Computed values

orthorhombic lead zinc telluride PbZnTe₂ in No. 38; PET-OMAD-S (machine-learned potential) (remark: doubtful: it includes the strain energy of another functional's geometry); formation energy from the elements -0.2 eV per atom
trigonal titanium copper boride TiCuB in No. 164; PBEsol; formation energy from the elements -0.5 eV per atom